First-principles data

compound, space group, system, functional, displacement of Zn from the lattice site [Å]
bixbyite In2O3, Ia-3, "Zn on In's site, C2-symmetric In site, neutral, 1 unpaired electron", DFT (r2SCAN), 0.04